gaseous ZrCp(NMe2)3, name: (cyclopentadienyl)tris(dimethylamido)zirconium
functional: binary-encounter-Bethe (BEB) theory on G0W0 levels//ωB97X-D3(BJ)
remark: not checked against measurements
electron-impact ionization rate coefficient (Maxwellian electrons, kT = 2 eV): 2.2e-15 m³/s
electron-impact ionization rate coefficient (Maxwellian electrons, kT = 3 eV): 1.3e-14 m³/s
electron-impact ionization rate coefficient (Maxwellian electrons, kT = 5 eV): 7.2e-14 m³/s
electron-impact ionization rate coefficient (Maxwellian electrons, kT = 10 eV): 3.3e-13 m³/s

amorphous In-Ga-Zn oxide (In:Ga:Zn = 10:1:1), O atom (neighbours In at 2.04 Å (which has 6 O), In at 2.12 Å (6 O), In at 2.13 Å (6 O); 3.47 Å from the defect) at an O vacancy holding one H (charge +1; as H on metal; the missing O was bonded to 4 In; nearest metals In at 2.0 Å, In at 2.5 Å, In at 2.6 Å, In at 3.4 Å and In at 4.2 Å)
functional: DFT-r2SCAN
remark: such values missed their lab check; a learned potential made the glass
quadrupole coupling C_Q of ¹⁷O: 5.88 MHz
field-gradient asymmetry η: 0.36

beta-Ga2O3 (space group C2/m), Li on Ga's site next to N on O's site, charge +3, at a 4-fold site of Ga and a 3-fold site of O, C1 symmetry
functional: HSE06 at r2SCAN's lattice
mean distance from N to 2 O neighbours (for the defect's N): 1.235 Å
bond length Li-O (the shortest at the defect): 1.715 Å

amorphous Ru24Mo36N40, melt-quenched
functional: DFT-PBEsol
remark: a learned potential made the glass
density: 8.84 g/cm³

diamond (carbon), B–Be complex (B_C–Be_C), charge 0, spin 1/2, about Cs symmetry, nucleus: C with 4 C at 1.52 to 1.56 Å, 1.52 Å from the atom with the most spin
functional: r2SCAN on HSE06 geometries
remark: probably depends on the cell's size
net spin on the atom (in its Voronoi cell): 0.010 electrons

monoclinic HfO₂(010) sandwiched between Pt(111) electrodes, added C atom (bonded to 3 Pt at 1.98 to 2.06 Å and 2 Hf at 2.38 to 2.66 Å; 1.3 Å outside the electrode's outer plane) at C on O's site (1.3 Å outside the electrode's outer plane) in a stack
functional: PBEsol ΔSCF on r2SCAN geometries
remark: atoms' shifts narrowly missed their lab check; one small model of the interface; atoms move off their sites; the oxide's binding energies are probably too high
core-level C 1s binding energy (from the Fermi level, calibrated to one measured line): 284.00 eV

zinc-blende GaP (space group F-43m), Si on Ga's site next to Si on Ga's site, charge +1, C2v symmetry, local vibrational mode: the 6th highest of 6, mostly of atoms other than the defect's Si and Si, in a phonon gap
functional: DFT-r2SCAN
share of the mode's kinetic energy (on a P 2.28 Å from the defect's Si, the 4th highest in share of 4 such): 0.04
share of the mode's kinetic energy (on the other of the defect's two Si): 0.03
share of the mode's kinetic energy (on one of the defect's two Si): 0.03

Zr (space group P63/mmc), Pd migration by the vacancy mechanism, on Zr's site, paired with a vacancy of Zr
functional: RPBE on r2SCAN geometries
remark: the same calculation in r2SCAN missed its lab check on differences between solutes
activation energy of diffusion with equilibrium vacancies: 2.67 eV
activation energy of diffusion at a fixed vacancy concentration: 0.61 eV

IrAl (space group Pm3̄m), Sc diffusion by exchange with a vacancy, on Al's site, paired with a vacancy of Al
functional: DFT-r2SCAN
Bader charge of Sc (at the transition state): 1.57 e
magnetic moment of Sc (at the transition state): 0 μB
relaxation volume (at the transition state): 5.7 Å³
shortest Sc-Ir distance (at the transition state): 2.43 Å

gas-phase ligand exchange Ru(acac)2(CO)2 + AlCl3 → Ru(acac)Cl(CO)2 + Al(acac)Cl2, acac: acetylacetonate
functional: ωB97M-V//ωB97X-D3(BJ)
remark: not checked against measurements
reaction enthalpy at 298 K: -67.6 kJ/mol
Gibbs energy of reaction at 100 °C and 1 bar: -77.3 kJ/mol
Gibbs energy of reaction at 200 °C and 1 bar: -80.1 kJ/mol
Gibbs energy of reaction at 300 °C and 1 bar: -82.9 kJ/mol
Gibbs energy of reaction at 400 °C and 1 bar: -85.8 kJ/mol

interstitial oxygen close to the interface between Al₂SiO₅ and GaN(0001), 1.3 Å into the GaN from interface 2, the N face, (000-1), of GaN against Al2SiO5, bonded to 4 Ga at charge +2, bonded to 3 Ga at charge -2
functional: DFT-r2SCAN
remark: one site in one model; shallow levels aren't counted; includes a wider rearrangement of the stack; the defect moves or rebonds away from this site; its depth differs with its charge
stable charge with the Fermi level at the VBM of GaN: 2 e
stable charge with the Fermi level at the CBM of GaN: -2 e

pristine AlN(101̄0), band of the antisymmetric C-H stretch of CH3 bonded to N (mixed with the C-H stretch of CH3 bonded to N; the 3rd highest in wavenumber of 3 such; 2 modes per cell) at the reacting site after the step Hf(NMe2)4 → Hf(NMe2)3* + NMe2*, 0.9 nm² cell
functional: HSE06-D3(BJ)
remark: the product may have lower forms
harmonic wavenumber (intensity-weighted mean): 2988 cm-1

aluminum–Br bond-breaking step Al(CH₃CH(CH₂)CH₃)Br* → Al(CH₃CH(CH₂)CH₃)* + Br* on the Al-terminated D023 ZrAl₃(110) slab
functional: rev-vdW-DF2
Al-Br distance in the transition state (breaking bond): 3.00 Å
magnitude of the transition state's imaginary frequency (rigid slab): 35 cm-1
net Bader charge on the adsorbate in the transition state: -0.72 e
zero-point correction to the forward barrier: 0.01 eV

near-surface outward diffusion of atomic H in the Si-terminated Mo₃Si(110) slab, the most weakly bound atom of an adsorbed layer of 10.3 H atoms/nm² (7 per cell), with the others left on the surface, from its most stable site 2.15 to 4.3 Å deep to that up to 2.15 Å deep
functional: BEEF-vdW on rescaled rev-vdW-DF2 geometries
remark: not checked against measurements
overall barrier (without zero-point energy): 0.34 eV

N dangling bond (backed by two Si and one Ga) near the interface of Si₃N₄ on the polar faces of GaN, 1.4 Å into the amorphous Si3N4 from interface 1, the Ga face, (0001), of GaN against Si3N4
functional: HISS
remark: one site in one model; the carrier is trapped on other atoms nearby; the same calculation in HSE06 missed its lab check
transition level above valence band of GaN (0/-1): 1.63 eV

zinc-blende ZnS (space group F4̄3m), S on the Zn site, in its lowest form at each charge
functional: DFT-HSE06
remark: not checked against measurements
relaxation volume (charge 0): 10.5 Å³
slope of the formation energy with tensile biaxial strain in the (001) plane (charge 0, minimum over orientations): -68 meV/%
slope of the formation energy with tensile biaxial strain in the (001) plane (charge 0, maximum over orientations): 14 meV/%
slope of the formation energy with tensile strain under uniaxial stress along [110] (charge 0, minimum over orientations): -37 meV/%
slope of the formation energy with tensile strain under uniaxial stress along [110] (charge 0, maximum over orientations): 51 meV/%

4H-SiC (space group P63mc), S on C's site next to Ti on Si's site, 4H polytype, charge +1, spin 1/2, on the quasi-cubic site of C and the quasi-cubic site of Si, about Cs symmetry, nucleus: Si with 4 C at 1.84 to 1.94 Å, 2.7 Å from the atom with the most spin, mean of 2 alike
functional: DD-PBE0 on HSE06 geometries
remark: not fully relaxed
net spin on the atom (in its Voronoi cell): 0.020 electrons

regular Ge-Ge bond near the GeO₂/Ge(001) interface (model 2), 0.0 Å into the Ge from interface 1, total charge 0, reaction: Ge-Ge + H2 → Ge-H + H-Ge
functional: HSE06 + transition-state theory with a kT/h prefactor
remark: one path at one site in one model; not checked against measurements
log10 of the zero-point-corrected forward rate per second (at 125 °C): -14.2
log10 of the zero-point-corrected forward rate per second (at 400 °C): -2.9
log10 of the zero-point-corrected reverse rate per second (at 125 °C): -7.6
log10 of the zero-point-corrected reverse rate per second (at 400 °C): 1.0

clean Ru(0001), band of the bend of CH bonded to two C and Ru (the 5th highest in wavenumber of 6 such; 7 modes per cell) at the reacting site after the step RuCp2 → C10H9Ru* + H* (RuCp2 dissociates at a C-H bond of a ring), 1.0 nm² cell
functional: r2SCAN+rVV10
remark: not checked against measurements; the product may have lower forms
infrared intensity (per cell, field normal to the surface): 6.0 km/mol

Al(N(CH3)2)3 adsorbed on Al/Ni-terminated NiAl(110) precovered with 1.2 iPr-dad per nm², 1.64 nm² cell, iPr-dad: 1,4-diisopropyl-1,4-diazabutadiene
functional: optB88-vdW//rev-vdW-DF2
remark: the same calculation in rev-vdW-DF2 missed its lab check on clean surfaces
adsorption energy (negative if bound): -2.28 eV
change in adsorption energy from the clean surface (positive if weaker): 0.41 eV

amorphous In-Ga oxide (In:Ga = 1:1), Ga atom (with a share of the trapped electrons; neighbours O at 1.90, 1.90 and 1.97 Å; nearest metal In at 2.71 Å; 1.44 Å from the defect) at an O vacancy with one H 2.1 Å away (charge -1; as H on metal; the missing O was bonded to 1 In and 2 Ga; the metals nearest to the vacant site are Ga at 1.4 Å, In at 1.7 Å, Ga at 2.5 Å, Ga at 3.4 Å and Ga at 3.4 Å)
functional: DFT-r2SCAN
remark: a learned potential made the glass; the structure isn't a minimum in HSE06; metals trap two of the electrons, and in HSE06 such forms are almost never as stable as charge +1
gain of s electrons in the atom's sphere (relative to the same atom without the defect): 0.10

the reaction RuCl4* → RuCl3* + Cl* on Ru/Si-terminated CsCl-type RuSi(110) precovered with 6.2 Cl per nm², 0.97 nm² cell
functional: harmonic transition-state theory on optB88-vdW//rev-vdW-DF2
remark: the same calculation in rev-vdW-DF2 missed its lab check on clean surfaces' barriers; the saddle has no imaginary mode on a rigid slab; the surface itself rearranges; the layer rearranges into a higher form than its reference, and a lower one may exist; the search may have missed a lower arrangement of the layer; any barrier to entering the layer is left out; may be too fast, as any rise to the separated fragments isn't counted
log10 of the reaction probability per collision from the gas (300 °C, if the layer doesn't block it): 0.0

gas-phase proton-transfer reaction GeH₃OCH₃ + CH₃OH → GeH₂(OCH₃)₂ + H₂
functional: transition-state theory with Eckart tunneling on r2SCAN-D4//ωB97X-D3(BJ)
remark: the same calculation in ωB97M-V missed its lab check on rates
log10 of the rate constant in cm³ molecule⁻¹ s⁻¹ (100 °C, high-pressure limit): -31.5
log10 of the rate constant in cm³ molecule⁻¹ s⁻¹ (200 °C, high-pressure limit): -28.0
log10 of the rate constant in cm³ molecule⁻¹ s⁻¹ (300 °C, high-pressure limit): -25.6
log10 of the rate constant in cm³ molecule⁻¹ s⁻¹ (400 °C, high-pressure limit): -23.9

gallium arsenide (space group F4̄3m), brittle cleavage on a (110) plane containing an interstitial hydrogen layer, 4.4 H per nm² or 1 per primitive cell of the plane, neutral cell, cut between atomic planes 2.00 Å apart, with Ga and As outermost on both sides
functional: DFT-r2SCAN
remark: not checked against measurements; the guests' form in the crystal is probably only metastable
change in the rigid work of separation per H atom (from the pure crystal's): -2.04 eV
peak traction (in rigid separation): 10.9 GPa
relative change in the peak traction (from the pure crystal's): -33.7 %